r2SCAN gives the 193Ir Mössbauer spectrum of Sr4IrGe [C2/c] an isomeric shift of iridium referred to Ir metal of 1.73 mm/s.
r2SCAN predicts that the 193Ir Mössbauer parameters of monoclinic Ir1 Nb1 O6 Sr2 [C2/m, no. 12] has an isomeric shift of iridium referred to Ir metal of -2.00 mm/s.